When neutral Ge$_{\mathrm{In}}$ in Sr$_5$InGe$_2$ (Fmmm) (32-atom cell, μ$_i$ = μ$_i$(pure element)) is calculated with hybrid DFT (HSE06) (remark: doubtful: it includes the strain energy of another functional's geometry), the formation energy is -0.45 eV. When a neutral Al vacancy (site 2 of 10) in CoAl5 (P3m1) (48-atom cell, Co-rich) is calculated with DFT (PBEsol), the formation energy is 1.81 eV. We ran PET-MAD-S 1.6 (machine-learned potential) on Zn$_{\mathrm{Au}}$ in B2 cesium auride (1-in-16 replacement) and found that its energy of substitution is 1.10 eV. When Bi$_{\mathrm{Te}}$ (site 4 of 5) in Pt$_5$S$_2$Se$_3$Te$_5$ (P3m1) (1-in-15 replacement) is calculated with HSE06+D3(BJ), the energy of substitution is 0.00 eV. When the (110) face of Cs$_2$SiH$_6$ (Fm-3m) (thickness t = 11.8 Å) is calculated with hybrid DFT (HSE06), the ionization energy is 4.89 eV. When FeCo3Pd2 (P3m1) is calculated with PET-OMat-S (machine-learned potential), the bulk modulus K is 150 GPa. We ran SevenNet-0 (machine-learned potential) on Sr$_{\mathrm{La}}$ (13-fold site) in Mg$_3$La$_4$Y (P4/mmm) (1-in-16 replacement) and found that its energy of substitution is 0.40 eV. When Co12HfTiSi8 (P-6m2) is calculated with r2SCAN-L, the cell volume per atom is 11.6 A^3/atom. When Rh$_2$AgSi (P4/mmm) is calculated with DFT (PBEsol), the bulk modulus K is 200 GPa. When PdGaAl (I4mm) is calculated with DFT (r2SCAN), the average DOS within approximately ±0.2 eV of the Fermi level is 0.223 states/eV per atom and the average band velocity magnitude at E$_F$ is 10.63 10⁵ m/s. We ran PET-OMAD-S (machine-learned potential) on the (110) face of Pd$_3$Se (I-4) (thickness t = 14.3 Å) and found that its surface energy per unit area is 1.27 J/m^2. We ran DFT (r2SCAN) on Mg substituting for Sc in ScGaAlN3 (Cmc21) (1 in 4) (remark: doubtful) and found that its net μ$_{spin}$ per cell is 0.875 Bohr magnetons and its maximum site-projected spin moment is 0.215 Bohr magnetons. We ran DFT (PBEsol) on neutral V$_{\mathrm{Hf}}$ (site 1 of 3) in Hf$_3$Nb$_3$TiC$_7$ (Cm) (42-atom cell, μ$_i$ = μ$_i$(pure element)) and found that its formation energy is 8.11 eV. When the (010) face of PbSnSTe (Cm) (thickness t = 4.3 Å) is calculated with hybrid DFT (HSE06), the calculated band gap E$_g$ is 1.86 eV. When Pt substituting for Mo (site 2 of 2) in MoN (P63/mmc) (1 in 16) is calculated with N12, the average DOS within approximately ±0.4 eV of the Fermi level is 0.444 states/eV per atom. We ran DFT-LDA on VZrCN (R-3m) and found that its average DOS within approximately ±0.4 eV of the Fermi level is 0.495 states/eV per atom.